Simulation summary

GLLB-SC predicts that argutite (germanium dioxide) (uniaxial strain ∥ [100]: +1.6%) has a hole mass (harmonic mean over directions) of 1.371 m_e.
DFT-PBEsol gives Pb2SbNbO6 [Amm2] (+2.4% biaxial strain in the (001) plane) a hole mass (harmonic mean over directions) of 0.463 m_e, an energy relative to the unstrained cell of 5.931 meV/atom and a mean in-plane stress, positive in tension of 2.694 GPa.
GLLB-SC gives wurtzite GaN [P63mc] (+3% biaxial strain in the (0001) plane, other dimensions held) a hole mass (harmonic mean over directions) of 0.368 m_e. Experimentally, unstrained GaN (hexagonal, P63mc) has a hole mass of 0.6 m_e (298 K).
DFT-PBE gives InGaAlP3 [Imm2] (+1.5% biaxial strain parallel to (001)) a hole mass (harmonic mean over directions) of 0.231 m_e, an energy relative to the unstrained cell of 3.377 meV/atom and a mean in-plane stress, positive in tension of 1.609 GPa.